When Rb2CuZnF6 (space group Pmmm) is calculated with r2SCAN+U, the mean Bader effective charge QB of Rb is 0.90 e, the mean Bader effective charge QB of Cu is 1.46 e, the mean Bader effective charge QB of Zn is 1.51 e and the mean Bader effective charge QB of F is -0.80 e.

We ran r2SCAN meta-GGA on orthorhombic CaYAuSe3 (space group Cmcm) and found that its mean Bader effective charge QB of Ca is 1.54 e, its mean Bader effective charge QB of Y is 1.96 e, its mean Bader effective charge QB of Au is -0.29 e and its mean Bader effective charge QB of Se is -1.07 e.

When trigonal AgPtAsO6 (space group P-31c) is calculated with r2SCAN meta-GGA, the mean Bader effective charge QB of Ag is 1.20 e, the mean Bader effective charge QB of Pt is 1.80 e, the mean Bader effective charge QB of As is 2.80 e and the mean Bader effective charge QB of O is -0.97 e.

When Mg4Pd5Pt4 (space group I4/m) is calculated with r2SCAN meta-GGA, the mean Bader effective charge QB of Mg is 1.62 e, the mean Bader effective charge QB of Pd is -0.61 e and the mean Bader effective charge QB of Pt is -0.85 e.

When hexagonal Ag3Zn4 (space group P63/m) is calculated with r2SCAN meta-GGA, the mean Bader effective charge QB of Ag is -0.25 e and the mean Bader effective charge QB of Zn is 0.19 e.

When trigonal SrRhAsO6 (space group P312) is calculated with r2SCAN meta-GGA, the mean Bader effective charge QB of Sr is 1.72 e, the mean Bader effective charge QB of Rh is 1.84 e, the mean Bader effective charge QB of As is 2.84 e and the mean Bader effective charge QB of O is -1.07 e.

We ran r2SCAN+rVV10 on monoclinic CsHg2Cl5 (space group P21/m) and found that its mean Bader effective charge QB of Cs is 0.88 e, its mean Bader effective charge QB of Hg is 0.89 e and its mean Bader effective charge QB of Cl is -0.53 e.

We ran r2SCAN+rVV10 on trigonal BaSnP2Se8 (space group P-3) and found that its mean Bader effective charge QB of Ba is 1.53 e, its mean Bader effective charge QB of Sn is 1.30 e, its mean Bader effective charge QB of P is 0.52 e and its mean Bader effective charge QB of Se is -0.48 e.

We ran r2SCAN+rVV10 on monoclinic Cs(NH3)2Te (space group C2/c) and found that its mean Bader effective charge QB of Cs is 0.85 e, its mean Bader effective charge QB of N is -1.21 e, its mean Bader effective charge QB of H is 0.38 e and its mean Bader effective charge QB of Te is -0.68 e.

We ran r2SCAN+U on monoclinic NaNi2O4 (space group Pc) and found that its mean Bader effective charge QB of Na is 0.90 e, its mean Bader effective charge QB of Ni is 1.49 e and its mean Bader effective charge QB of O is -0.97 e.

When hexagonal Sc3FeAl3Sn2 (space group P-62m) is calculated with r2SCAN meta-GGA, the mean Bader effective charge QB of Sc is 1.48 e, the mean Bader effective charge QB of Fe is -2.84 e, the mean Bader effective charge QB of Al is 0.88 e and the mean Bader effective charge QB of Sn is -2.12 e.

We ran r2SCAN meta-GGA on Yb2(CN2)3 (space group R-3c) and found that its mean Bader effective charge QB of Yb is 2.12 e, its mean Bader effective charge QB of C is 1.82 e and its mean Bader effective charge QB of N is -1.62 e.

When orthorhombic Ba2BiFeO5 (space group Cmc21) is calculated with r2SCAN+U, the mean Bader effective charge QB of Ba is 1.57 e, the mean Bader effective charge QB of Bi is 1.78 e, the mean Bader effective charge QB of Fe is 1.72 e and the mean Bader effective charge QB of O is -1.33 e.

When SrAu2ZnGe (space group Imm2) is calculated with r2SCAN meta-GGA, the mean Bader effective charge QB of Sr is 1.47 e, the mean Bader effective charge QB of Au is -0.77 e, the mean Bader effective charge QB of Zn is 0.24 e and the mean Bader effective charge QB of Ge is -0.17 e.

When rhombohedral Na3Li3CdCl8 (space group R-3m) is calculated with r2SCAN meta-GGA, the mean Bader effective charge QB of Na is 0.88 e, the mean Bader effective charge QB of Li is 0.92 e, the mean Bader effective charge QB of Cd is 1.20 e and the mean Bader effective charge QB of Cl is -0.82 e.

When NaMgAsO4 (space group Pnma) is calculated with r2SCAN meta-GGA, the mean Bader effective charge QB of Na is 0.88 e, the mean Bader effective charge QB of Mg is 1.78 e, the mean Bader effective charge QB of As is 2.80 e and the mean Bader effective charge QB of O is -1.36 e.

We ran r2SCAN+rVV10 on triclinic TaI5Cl6 (space group P-1) and found that its mean Bader effective charge QB of Ta is 2.60 e, its mean Bader effective charge QB of I is 0.15 e and its mean Bader effective charge QB of Cl is -0.56 e.

When Sr3Pd4In4 (space group Immm) is calculated with r2SCAN meta-GGA, the mean Bader effective charge QB of Sr is 1.36 e, the mean Bader effective charge QB of Pd is -1.08 e and the mean Bader effective charge QB of In is 0.06 e.

When Mg6PtIn3 (space group Pnnm) is calculated with r2SCAN meta-GGA, the mean Bader effective charge QB of Mg is 1.43 e, the mean Bader effective charge QB of Pt is -3.84 e and the mean Bader effective charge QB of In is -1.59 e.

We ran r2SCAN+rVV10 on Cs2SnAsH (space group P21/m) and found that its mean Bader effective charge QB of Cs is 0.72 e, its mean Bader effective charge QB of Sn is 0.26 e, its mean Bader effective charge QB of As is -1.17 e and its mean Bader effective charge QB of H is -0.52 e.

When tetragonal Co2Ni9Pd (space group P4/mmm) is calculated with r2SCAN meta-GGA, the mean Bader effective charge QB of Co is 0.23 e, the mean Bader effective charge QB of Ni is -0.01 e and the mean Bader effective charge QB of Pd is -0.39 e.

When tetragonal CaPt3P (space group P4mm) is calculated with r2SCAN meta-GGA, the mean Bader effective charge QB of Ca is 1.46 e, the mean Bader effective charge QB of Pt is -0.54 e and the mean Bader effective charge QB of P is 0.17 e.

We ran r2SCAN meta-GGA on Pd2Zn6Al (space group C2/m) and found that its mean Bader effective charge QB of Pd is -0.95 e, its mean Bader effective charge QB of Zn is 0.05 e and its mean Bader effective charge QB of Al is 1.59 e.

When orthorhombic Ba4Hf3TiO12 (space group Amm2) is calculated with r2SCAN meta-GGA, the mean Bader effective charge QB of Ba is 1.58 e, the mean Bader effective charge QB of Hf is 2.68 e, the mean Bader effective charge QB of Ti is 2.28 e and the mean Bader effective charge QB of O is -1.39 e.

When triclinic C4H6N2O4S (space group P-1) is calculated with r2SCAN+rVV10, the mean Bader effective charge QB of C is 0.57 e, the mean Bader effective charge QB of H is 0.32 e, the mean Bader effective charge QB of O is -1.39 e, the mean Bader effective charge QB of N is -1.32 e and the mean Bader effective charge QB of S is 4.01 e.

We ran r2SCAN meta-GGA on orthorhombic Zr3Ir (space group Cmcm) and found that its mean Bader effective charge QB of Zr is 0.83 e and its mean Bader effective charge QB of Ir is -2.49 e.

When C10H4Cl8N2Zn (space group P42nm) is calculated with r2SCAN+rVV10, the mean Bader effective charge QB of Zn is 1.19 e, the mean Bader effective charge QB of C is 0.33 e, the mean Bader effective charge QB of N is -1.36 e, the mean Bader effective charge QB of H is 0.14 e and the mean Bader effective charge QB of Cl is -0.29 e.

When orthorhombic Ba5LaSi6 (space group Pnma) is calculated with r2SCAN meta-GGA, the mean Bader effective charge QB of Ba is 1.06 e, the mean Bader effective charge QB of La is 1.33 e and the mean Bader effective charge QB of Si is -1.10 e.

When monoclinic Zn2ZrF8 (space group C2/m) is calculated with r2SCAN meta-GGA, the mean Bader effective charge QB of Zn is 1.55 e, the mean Bader effective charge QB of Zr is 2.90 e and the mean Bader effective charge QB of F is -0.75 e.

We ran r2SCAN meta-GGA on orthorhombic Ti7Rh (space group Immm) and found that its mean Bader effective charge QB of Ti is 0.31 e and its mean Bader effective charge QB of Rh is -2.16 e.

When orthorhombic La2Pt3In5 (space group Cmc21) is calculated with r2SCAN meta-GGA, the mean Bader effective charge QB of La is 1.52 e, the mean Bader effective charge QB of Pt is -1.50 e and the mean Bader effective charge QB of In is 0.29 e.

We ran r2SCAN+U+rVV10 on orthorhombic CrOCl (space group Pmmn) and found that its mean Bader effective charge QB of Cr is 1.80 e, its mean Bader effective charge QB of O is -1.23 e and its mean Bader effective charge QB of Cl is -0.57 e.